At the r2SCAN meta-GGA level, trigonal ZrWN (No. 156) shows a density of states within about 0.2 eV of the Fermi level of 0.320 states/eV per atom, a mean Fermi velocity of 6.301 10⁵ m/s, a shear modulus (Hill average) of 122.2 GPa, a Young's modulus (Hill average) of 314.3 GPa, an elastic constant C11 of 420.1 GPa and an elastic constant C12 of 106.2 GPa.
According to r2SCAN meta-GGA, tetragonal TiTaC₂ (No. 123) has a density of states within about 0.2 eV of the Fermi level of 0.283 states/eV per atom and a mean Fermi velocity of 7.346 10⁵ m/s.
According to DFT (PBE), CsCl-type LiAg has a density of states within about 0.2 eV of the Fermi level of 0.292 states/eV per atom, a mean Fermi velocity of 9.392 10⁵ m/s, a Drude plasma energy (mean over directions) of 7.489 eV and a resistivity times mean free path, ρλ (mean over directions) of 9.917 10⁻¹⁶ Ω m².
According to DFT (PBEsol), rhombohedral Zn₃In₂ (No. 166) has a density of states within about 0.2 eV of the Fermi level of 0.283 states/eV per atom, a Drude plasma energy (mean over directions) of 8.133 eV, a Drude plasma energy (in the basal plane) of 8.365 eV, a Drude plasma energy (along c) of 7.647 eV, a resistivity times mean free path, ρλ (mean over directions) of 9.918 10⁻¹⁶ Ω m² and a resistivity times mean free path, ρλ (in the basal plane) of 9.634 10⁻¹⁶ Ω m².